{"compound": "CaMgB8", "space_group": "Pmn21", "method": "r2SCAN meta-GGA", "remark": "doubtful: it includes the strain energy of another functional's geometry", "formation energy per atom [eV/atom]": -0.25}